First-principles data

| crystal | symmetry | case | functional | remark | result | lab value |
|---|---|---|---|---|---|---|
| Hf₂MoPtSi₂ | #26 | - | DFT (r2SCAN) | - | electronic density of states near the Fermi level (within about 0.4 eV) 0.620 states/eV per atom | - |
| MgPb₄S₄Se | #12 | point defect P(Se), 1/5 substitution | DFT (r2SCAN) | - | lattice parameter a 13.81 angstrom; lattice parameter b 4.119 angstrom; unit cell dimension c 10.28 angstrom; mean distance between the dopant and its 6 nearest neighbours 2.903 angstrom; per-atom volume change ΔV/V_0 -1.046 % | - |
| IrCoCuAl | #216 | (110) facet, film thickness 6.2 Å | vdW-DF | doubtful: it includes the strain energy of another functional's geometry | specific surface energy 1.86 J/m² | - |
| MoCo₂Ni | #139 | neutral point defect Mo(Ni), supercell size: 32 atoms, reference: pure elements | DFT-PBEsol | doubtful: the cells may differ in a second way, such as a distortion that only some of them made, so their differences needn't come from the stated change | ΔE_f 0.60 eV | - |
| RuCoNi | #107 | (100) facet, film thickness 10.2 Å | DFT-PBEsol | - | specific surface energy 2.93 J/m² | - |
| ZrTiSiGe | #6 | - | DFT (r2SCAN) | - | electronic density of states near the Fermi level (within about 0.2 eV) 0.348 states/eV per atom | - |
| ZrTiMoPd | F-43m | (110) surface, 4.5 Å film | mBEEF | - | theoretical E_g 0.00 eV | - |
| Ca3Cu8Ga3 | P-1 | neutral Ga-on-Cu antisite (next to 3 Ca, 3 Cu and 4 Ga), 28-atom cell, from the pure elements | r²SCAN+rVV10 | - | ΔE_f -0.26 eV | - |
| Sc3Ru2PdIn3 | P-62m | (10-10) surface, 6.6 Å film | DFT-PBEsol | - | WF 3.73 eV | - |
| Y₃Zn₂Al₃ | #63 | (010) facet, film thickness 10.5 Å | vdW-DF-cx | doubtful: it includes the strain energy of another functional's geometry | specific surface energy 1.30 J/m² | - |
| Pb₇SnS₈ | #139 | point defect Sb(Pb) (site 1 of 2), 1/14 substitution | PET-OMAD-S (machine-learned potential) | - | substitution energy E_sub 1.02 eV | - |
| Cu2CdGeS3Te | Cm | Mn substituting for Cu, 1 in 8 | DD-RSH-CAM | doubtful: the moment doesn't fit the electron count, so bands are partly filled on this k-mesh | theoretical widest gap in the density of states around E_F 1.047 eV; theoretical gap between the highest occupied and lowest unoccupied levels 0.000 eV; cell spin magnetic moment 4.75 μ_B; highest spin magnetic moment among all atomic sites 4.519 μ_B | - |
| 1T-PtS₂ | #164 | point defect Bi(S), 1/18 substitution | HSE06+D3(BJ) | - | theoretical gap between the highest occupied and lowest unoccupied levels 0.000 eV | - |
| InAl₂N₃ | #146 | neutral point defect V(Al) (site 2 of 2), 24 atoms per supercell | TASK | - | cell spin magnetic moment 3 μ_B; highest spin magnetic moment among all atomic sites 0.605 μ_B | - |
| Ir₇Rh₃ | #12 | (010) facet, film thickness 7.6 Å | HSE03 | - | WF 5.58 eV | - |
| Zr₂TiPtS₈ | #10 | - | r²SCAN+rVV10 | - | atomic volume 21.0 Å³ per atom | - |
| Ti₃InN₂ | #194 | neutral point defect V(Ti) (3-fold site), 48 atoms per supercell | hybrid DFT (HSE06) | - | electronic density of states near the Fermi level (within about 0.4 eV) 0.377 states/eV per atom | - |
| BaTeI | #71 | (010) facet, film thickness 16.2 Å | EV93 | - | IP 4.48 eV | - |
| TaNb7AsP7 | P2 | neutral Nb vacancy (site 5 of 5), 32-atom cell | DFT-PBEsol | - | electronic density of states near the Fermi level (within about 0.4 eV) 0.424 states/eV per atom | - |
| PdNiGe | P4/nmm | Mo substituting for Ni, 1 in 8 | hybrid DFT (HSE06) | - | substitution energy E_sub 2.77 eV | - |
| Co₂Pd₃Ni₂ | #160 | (112̄0) facet, film thickness 5.2 Å | DFT (r2SCAN) | - | specific surface energy 1.80 J/m² | - |
| AlSb | - | point defect Br(Sb), 1/16 substitution | B3LYP | - | theoretical widest gap in the density of states around E_F 1.206 eV; theoretical gap between the highest occupied and lowest unoccupied levels 0.795 eV; cell spin magnetic moment 0.000 μ_B; highest spin magnetic moment among all atomic sites 0.000 μ_B | undoped AlSb (zincblende, F-43m): band gap = 1.6 eV (0 K) |
| Zr₃PtCu₂Al₃ | #189 | (101̄0) facet, film thickness 22.7 Å | GAM | - | WF 3.25 eV | - |
| Zr₂RuGe₂ | #127 | (100) facet, film thickness 16.1 Å | v2-sregTM | - | WF 4.02 eV | - |
| Ta₄AlSi | #97 | (100) facet, film thickness 12.4 Å | WC | - | theoretical E_g 0.00 eV | - |
| La6SiP2S3 | C2/m | neutral La vacancy (next to 2 P, 3 S and 1 Si), 36-atom cell, from the pure elements | DFT (r2SCAN) | - | ΔE_f 4.29 eV | - |
| VNi | #123 | (110) facet, film thickness 10.6 Å | MS-B86bl | doubtful: it includes the strain energy of another functional's geometry | specific surface energy 2.86 J/m² | - |
| Ca2AsI | R-3m | (11-20) surface, 10.8 Å film | TASK | - | CBM depth below vacuum 1.34 eV | - |
| Pb₄SeTe₃ | #12 | neutral point defect V(Te) (site 1 of 3), 48 atoms per supercell | hybrid DFT (HSE06) | - | theoretical gap between the highest occupied and lowest unoccupied levels 0.363 eV | - |
| SnSi7Ge8 | Pmm2 | neutral Si-on-Ge antisite (site 3 of 6), 32-atom cell | hybrid DFT (HSE06) | - | theoretical widest gap in the density of states around E_F 0.859 eV; theoretical gap between the highest occupied and lowest unoccupied levels 0.859 eV | - |
| ScTaO₄ | #10 | neutral point defect V(Ta), 24 atoms per supercell | r²SCAN+D3(BJ) | doubtful: the cell, or its vacuum, may be too small for this result | cell spin magnetic moment 3 μ_B; highest spin magnetic moment among all atomic sites 0.637 μ_B | - |
| Pb2SnSeTe2 | P3m1 | neutral Se-on-Te antisite (next to 3 Pb and 3 Sn), 24-atom cell, from the pure elements | DFT (r2SCAN) | - | ΔE_f -0.28 eV | - |